Computed values

thorium ditelluride in P4/n, tetragonal | r²SCAN+rVV10 | ρ 8.05 g/cm3 | decomposition energy (negative if stable) -44 meV/atom | crystal binding energy relative to isolated atoms 5.17 eV per atom